Simulation summary

| crystal | case | method | N–Ga distance to the 2 nearest Ga neighbors [Å] | N–Ga bond-stretching force constant (2 nearest Ga neighbours) [eV/Å²] | N–Ga distance (3rd nearest Ga atom) [Å] | N–Ga stretching force constant for the 3rd nearest Ga atom [eV/Å²] |
|---|---|---|---|---|---|---|
| β-Ga2O3 | nitrogen on the oxygen site, -1 charged defect at the triply coordinated O position with two Ga neighbors on tetrahedral sites | r2SCAN | 1.81 | 18.8 | 1.85 | 14.9 |